{"formula": "near-interface O vacancy complexed with 2 H atoms at a-Al2O3/β-Ga2O3(-201)", "case": "0.7 angstroms inside the Al2O3 (amorphous) from interface 2", "xc": "TASK", "remark": "one site in one model; the passivant doesn't stay bonded at the defect; its depth differs with its charge; the same calculation in HSE06 missed its lab check", "(+4/+2) defect level above EV of β-Ga2O3 [eV]": 2.18}